r²SCAN predicts that a Zn atom (bonded to 4 O; 3.53 Å from the defect) at an O vacancy holding two H (charge 0; as two H on metals; the missing O was bonded to 2 In and 1 Ga; nearest metals In at 2.0 Å, Ga at 2.0 Å, In at 2.9 Å, Ga at 3.6 Å and Ga at 3.9 Å) in amorphous InGaZnO₄ (remark: not checked against measurements; a learned potential made the glass; includes a lasting rearrangement of the glass; with the core hole its sign may differ) has an initial-state Zn 1s binding energy relative to the average for zinc in the defect-free film of 0.09 eV and a defect-induced initial-state shift in the Zn 1s binding energy of the same atom of 0.45 eV.